Simulation summary

We ran r2SCAN meta-GGA on F6HfZn (space group #148) and found that its m_e* in the ab plane is 0.60 m_e and its effective mass of electrons along the crystallographic c axis is 0.57 m_e.

When Ca2NiO6Te (space group #14) is calculated with r2SCAN+U, the conduction-band effective mass along b is 0.50 m_e, the electron effective mass at 2° from the c axis is 0.60 m_e and the conduction-band effective mass 2° off the bc-plane normal is 0.61 m_e.

We ran r2SCAN meta-GGA on O8RbS2Y (space group #13) and found that its conduction-band effective mass along b is 3.8 m_e and its effective mass of electrons along the crystallographic c axis is 27 m_e.

We ran r2SCAN+rVV10 on AgCl5RbY (space group #15) and found that its electron effective mass along a direction 11° from [101] is 0.52 m_e, its conduction-band effective mass along b is 0.72 m_e and its electron effective mass along a direction 20° from [10−1] is 1.1 m_e.